Compound, Symmetry, Case, Theory, Electron effective mass m* [mₑ]
AlGaMgSe4, I-4, under an applied pressure of 2 GPa, AM05, 0.21
Ge3Si3N8, Imm2, -, r2SCAN meta-GGA, 0.36